{"formula": "the gas-phase ion-pair formation e⁻ + SnBr4 → SnBr3⁺ + Br⁻ + e⁻", "xc": "ωB97M-V//ωB97X-D3(BJ)", "remark": "not checked against measurements", "thermochemical onset at 0 K [eV]": 7.91}
{"formula": "reaction RhCp(CO)2* + O* → Rh(cyclo[CCHCHCHCH])(CO)2* + OH* on Rh(111)", "xc": "harmonic transition-state theory on rev-vdW-DF2", "remark": "this method missed its lab check on barriers", "200 °C forward rate constant per site at unit coverages, log10(k/s⁻¹)": 3.2, "300 °C forward rate constant per site at unit coverages, log10(k/s⁻¹)": 4.8, "400 °C forward rate constant per site at unit coverages, log10(k/s⁻¹)": 6.0}
{"formula": "a-In–Ga–Zn–O with cation ratio In:Ga:Zn = 4:2:3", "case": "In atom (with a share of the trapped electrons; neighbours O at 2.10, 2.16, 2.20 and 2.56 Å; nearest metal In at 2.83 Å; 5.02 Å from the defect) at interstitial H (charge -1; as a hydroxyl; nearest metals Ga at 2.4 Å, Zn at 2.6 Å, Zn at 2.8 Å, In at 2.9 Å and Ga at 3.0 Å)", "xc": "LAK on r2SCAN geometries", "remark": "such values missed their lab check, which had only other elements; a learned potential made the glass; metals trap two of the electrons, and in HSE06 such forms are almost never as stable as charge +1", "¹¹⁵In quadrupolar coupling constant C_Q [MHz]": -185, "EFG asymmetry parameter η": 0.65}
{"formula": "clean NiAl(110) slab", "case": "Ga atom (bonded to 3 Cl, and to Ni of the surface) of intact adsorbed GaCl3, coverage 1.08 × 10¹⁴ cm⁻²", "xc": "r2SCAN ΔSCF on r2SCAN+rVV10 geometries", "remark": "its lab check passed, but had no case like this; its calibration, in a metal, may not carry over; at best metastable, as a reacted form is lower", "Ga 2p3/2 core-level binding energy relative to EF (calibrated against one experimental peak) [eV]": 1117.15}
{"formula": "aqueous [CuF(H2O)3]", "case": "tetrahedral, singlet", "xc": "ωB97M-V/SMD//B3LYP-D4 with 12 explicit outer waters", "combined IAO charge of all outer-sphere H2O molecules [e]": 0.06}
{"formula": "the gas-phase reaction BiH2(NiPr2) → BiH2(NHiPr) + propene", "xc": "PBE0-D3(BJ)", "remark": "not checked against measurements", "reaction enthalpy ΔHr at T = 298 K [kJ/mol]": 70.6, "reaction entropy at 298 K and 1 bar [J/(mol K)]": 189}
{"formula": "substrate-free ZrO2 film with a thickness of 6 cation layers, cut parallel to the (001) plane of the polar Pca21 crystal", "case": "polar axis along c, uptake of 2 HF per face per 27 Å² cell, face polarity as cut", "xc": "HSE06 on r2SCAN+rVV10 geometries", "remark": "not checked against measurements; the film left that phase as it relaxed, and what it became depends on the search; rough, as the bare film leaves this phase", "mean HF uptake energy per molecule, relative to the adsorbate-free film (negative if downhill) [eV]": -2.119}
{"formula": "Ca/Si co-substituted wurtzite Al0.67Sc0.33N with cation-site fractions of 4.17% Ca and 4.17% Si", "case": "zero external stress, single Al28Sc16Si2Ca2N48 SQS cell, concerted ferroelectric switching via layered hexagonal geometry", "xc": "HSE06 on r2SCAN+rVV10 geometries", "remark": "not checked against measurements", "switching barrier Eb [meV per formula unit]": 93.8}
{"formula": "freestanding (111)-oriented cubic Fm-3m HfO2 thin film with a thickness of 5 cation layers", "case": "H2O uptake: 2 per 44 Å² per face", "xc": "one-shot HSE06 on r2SCAN+rVV10 orbitals and geometries", "remark": "not checked against measurements", "energy of the parent bulk crystal relative to the bulk monoclinic (P21/c) phase [meV per cation]": 238.1}
{"formula": "amorphous TiO2 with 4.1 OH per nm²", "case": "reaction O-H* + HfCl4 → O-HfCl3* + HCl at a full inhibitor layer of (dimethylamino)trimethylsilane (bound by SiMe3(NMe2) + H* → SiC3H9* + C2H7N; 3.4 per nm²), less one molecule per cell,, 1.46 nm² cell, gas at 10 Pa", "xc": "transition-state theory on optB88-vdW//r2SCAN+rVV10", "remark": "not checked against measurements; one patch of a glass that a learned potential made; with estimated vibrations", "log10 of the net turnover frequency in s⁻¹ at 150 °C, neglecting competing reactions": 3.5, "log10 of the net turnover frequency in s⁻¹ at 250 °C, neglecting competing reactions": 4.1, "log10 of the net turnover frequency in s⁻¹ at 350 °C, neglecting competing reactions": 4.0}
{"formula": "corundum (Al2O3)", "case": "H_i-F_O, charge -1, spin 1/2, about C1 symmetry, nucleus: F with 2 Al at 1.82 to 1.95 Å and 1 H at 2.00 Å, part of the defect, 2.87 Å from the atom with the most spin", "xc": "HSE", "remark": "this charge is never the stable one; in a test radical the isotropic part was over 25% off the all-electron value", "isotropic ¹⁹F hyperfine coupling constant [MHz]": 328, "axial component b of the fluorine-19 hyperfine interaction (A∥ = a_iso + 2b) [MHz]": 88.0}
{"formula": "the gas-phase dissociative electron attachment e⁻ + MoOCl(NH2) → MoO(NH2) + Cl⁻", "xc": "ωB97M-V//ωB97X-D3(BJ)", "remark": "not checked against measurements; a ground state's spin is unsure", "thermochemical onset at 0 K [eV]": 0.87}
{"formula": "α-cristobalite SiO2(101) with 4.9 single silanols per nm²", "case": "Cl atom (in Cl4Mo; bonded to Mo; accepting 2 H bonds from O; one of 2 alike) of the adsorbed product of the step O-H* + MoCl5 → O-MoCl4* + HCl, coverage 0.61 per nm²", "xc": "r2SCAN ΔSCF on r2SCAN+rVV10 geometries", "remark": "its lab check passed, but had no case like this; the product may have lower forms", "Cl 2p3/2 core ionization energy (relative to the vacuum level of the surface with no adsorbate, calibrated using one experimental peak) [eV]": 204.84}
{"formula": "bare W(110) surface", "case": "reaction Hf(NMe2)4 → Hf(NMe2)3* + NMe2* (Hf(NMe2)4 = tetrakis(dimethylamido)hafnium) at a full inhibitor layer of pyridine (bound by pyridine → C5H4N* + ½ H2; 4.7 per nm²), surface cell area 1.48 nm², p = 10 Pa", "xc": "transition-state theory on optB88-vdW//r2SCAN+rVV10", "remark": "not checked against measurements; a higher saddle may lie on the way; an unconfirmed saddle; the inhibitors move aside, over an unknown barrier; the product can fall back, so it assumes a further step that takes 1 s; with estimated vibrations", "log10 of the net turnover frequency in s⁻¹ at 150 °C, neglecting competing reactions": -37.6, "log10 of the net turnover frequency in s⁻¹ at 250 °C, neglecting competing reactions": -33.2, "log10 of the net turnover frequency in s⁻¹ at 350 °C, neglecting competing reactions": -31.0}
{"formula": "CHC* on Al-terminated Al3Ti(110)", "xc": "r2SCAN+rVV10//rev-vdW-DF2", "remark": "the same calculation in rev-vdW-DF2 missed its lab check", "energy of formation from CH4(g) and H2(g) [eV]": 3.30}
{"formula": "single Pb atom on defective monolayer h-BN (free-standing, 4-atom vacancy: one B and its three first neighbours)", "xc": "r2SCAN+rVV10", "remark": "not checked against measurements; the path didn't fully converge; assumes that the spin changes freely", "through-plane migration barrier across the sheet from the landing site [eV]": 3.06}
{"formula": "hydrogen interstitial near the heterointerface of an amorphous Al2O3 film on amorphous InGa3Zn2O8", "case": "5.7 Å inside a-Al2O3 from interface 2, coordinated by 1 O (q = +1) or 2 Al (q = -1)", "xc": "HSE", "remark": "one site in one model; one charge is only metastable; its depth differs with its charge; this method missed its lab check; includes rebonding", "mass-weighted displacement ΔQ between charge states +1 and -1 [amu^½ Å]": 10.2}
{"formula": "F on O's site in amorphous In-Zn oxide (In:Zn = 1:1)", "case": "at an O site originally bonded to Zn at 1.97 Å, Zn at 1.98 Å, Zn at 2.02 Å, In at 2.21 Å", "xc": "HSE06 (relaxed in HSE06)", "remark": "a learned potential made the glass; not checked against measurements; one site in one model", "energy of reaction of ½F2 with the oxygen vacancy of charge 0 to give a filled site of charge +1 (Fermi level at the bottom of the conduction band, negative if energetically favourable) [eV]": -5.28, "energy of reaction of ½F2 with the oxygen vacancy of charge +2 to give a filled site of charge +1 (Fermi level at the bottom of the conduction band, negative if energetically favourable) [eV]": -4.39}
{"formula": "gas-phase reaction e + BaBr → Br⁺ + Ba + 2e", "xc": "B2GP-PLYP-D3(BJ)//ωB97X-D3(BJ)", "remark": "not checked against measurements", "thermochemical onset at 0 K [eV]": 15.83}
{"formula": "pristine Cu(111)", "case": "Cl atom (bonded to As; one of 2 alike) of intact adsorbed AsCl3, coverage 1.14 × 10¹⁴ cm⁻²", "xc": "PBEsol ΔSCF on r2SCAN+rVV10 geometries", "remark": "not checked against measurements; at best metastable, as a reacted form is lower", "ΔEB(Cl 2p3/2) relative to As-bonded Cl in AsCl3 gas with the surface's pre-adsorption work function added [eV]": -2.81}
{"formula": "Pca2₁ HfO2 with Y on 6.25% and Ta on 6.25% of the cation sites", "case": "(001) film, -2% biaxial strain, Hf28Y2Ta2O64 SQS cell, single domain, axis 1 = long axis, axis 3 ∥ P (fluorite reference)", "xc": "r2SCAN+rVV10", "remark": "not checked against measurements", "elastic modulus C11 [GPa]": 471, "elastic modulus C22 [GPa]": 422, "elastic modulus C33 [GPa]": 429, "elastic modulus C23 [GPa]": 155, "elastic modulus C13 [GPa]": 147, "elastic modulus C12 [GPa]": 205}
{"formula": "complexation reaction [Ru(C6H4O2)(H2O)4]⁺ + C6H4O2²⁻ → [Ru(C6H4O2)2(H2O)2]⁻ + 2 H2O in water", "case": "ligand, in any protonation state: catecholate", "xc": "ωB97M-V/SMD//B3LYP-D4 with 12 explicit outer waters", "remark": "this method missed its lab check; the method's mean absolute error on like measurements is 1.8 log units", "lg K for complex formation at 25 °C": 20.6, "standard molar Gibbs energy of reaction at 25 °C [kJ/mol]": -117.7}
{"formula": "charge-compensated wurtzite Al0.75Sc0.25N with 4.17% of the cation sites and 4.17% of the N sites vacant", "case": "zero external stress, random alloy modelled by one Al34Sc12N46 SQS", "xc": "r²SCAN", "open-circuit longitudinal sound velocity along the c axis [km s⁻¹]": 8.52}
{"formula": "reduced-density amorphous InGaZnO4 (ρ = 4.75 g cm⁻³)", "case": "In atom (neighbours O at 2.05, 2.06, 2.10 and 2.11 Å; nearest metal Zn at 3.07 Å; 2.53 Å from the defect) at an O vacancy (charge +2; the missing O was bonded to 1 In, 1 Ga and 1 Zn; nearest metals Ga at 2.1 Å, In at 2.5 Å, Zn at 2.5 Å, In at 3.3 Å and Ga at 3.4 Å)", "xc": "HSE06 on r2SCAN geometries", "remark": "such values missed their lab check, which had only other elements; a learned potential made the glass; the sign means little, as η is near 1", "¹¹⁵In quadrupolar coupling constant C_Q [MHz]": -397, "EFG asymmetry parameter η": 0.98}
{"formula": "abstraction reaction SiH(CH3)3 + O → SiH(CH2)(CH3)2 + OH in the gas phase", "xc": "r2SCAN-D4//ωB97X-D3(BJ)", "enthalpy change of the reaction at 298 K [kJ/mol]": -29.8}
{"formula": "[ScF(OH)(H2O)4]+ in water", "case": "geometry: octahedral, multiplicity: 1", "xc": "B3LYP-D4/C-PCM with 12 explicit outer waters", "average bond distance r(Sc–F) [Å]": 1.963, "mean Sc–O(hydroxo) distance [Å]": 1.988, "mean Sc–O(H2O) bond length [Å]": 2.197, "number of solute–H···OH₂ hydrogen bonds to the outer waters": 9, "number of H-bonds accepted from outer-shell waters": 3}
{"formula": "substoichiometric antipolar Pbca HfO2 missing 6.25% of its oxygen atoms, with the vacancies uncompensated", "case": "Hf32O60 periodic cell, no epitaxial constraint, relaxed lattice", "xc": "r2SCAN+rVV10", "remark": "not checked against measurements", "calculated band-gap energy (counting any defect levels) [eV]": 1.24}
{"formula": "isolated Pd atom adsorbed on the bare Ta termination of θ-TaN(0001)", "xc": "rev-vdW-DF2", "nearest-neighbor Ta distance at the lowest-energy site [Å]": 2.61, "vertical distance above the outermost atom of the clean surface, at the minimum-energy site [Å]": 1.98, "Bader charge at the lowest-energy site [e]": -0.70, "magnitude of the adatom's Hirshfeld magnetic moment (spin only) at the lowest-energy site [μB]": 0.00}
{"formula": "the reaction Al(N(CH3)2)3Cl* → Al(N(CH3)2)3* + Cl* on Al/Rh-terminated RhAl(110)", "xc": "harmonic transition-state theory on r2SCAN+rVV10//rev-vdW-DF2", "remark": "the same calculation in rev-vdW-DF2 missed its lab check on barriers", "log10 of the forward rate constant in s⁻¹ at 200 °C": 3.3, "log10 of the forward rate constant in s⁻¹ at 300 °C": 5.2, "log10 of the forward rate constant in s⁻¹ at 400 °C": 6.5, "log10 of the reverse rate coefficient in s⁻¹ per surface site at 300 °C, for unit coverages of the reacting species": 2.0}
{"formula": "MgF2 (110)", "case": "reaction Mg* + 2 F* + Ga(NMe2)3(g) → Mg vacancy + MgF(NMe2)(g) + GaF(NMe2)2(g) at a top Mg atom (originally bonded to 5 F), in-plane supercell area: 1.58 nm2", "xc": "RPBE//r2SCAN+rVV10", "remark": "r2SCAN+rVV10 missed its lab check on which materials etch", "net reaction energy per atom removed [eV]": 4.89}
{"formula": "the coincidence interface of Ru(0001) with O-terminated α-quartz SiO2(0001)", "case": "matched at 13:4 surface cells, rotated by 13.9°, SiO2 strained by -0.9% and -0.9%", "xc": "r2SCAN+rVV10", "remark": "the same calculation in r2SCAN missed its lab check; an idealized interface; the bare oxygen-rich face may have a lower form", "work of adhesion per unit area [J/m2]": 4.75}
{"formula": "HfSb", "sg": "#198", "case": "structure optimized with r2SCAN", "xc": "LAK", "ρ₀λ figure of merit in the constant-mean-free-path approximation [×10⁻¹⁶ Ω m²]": 18.0}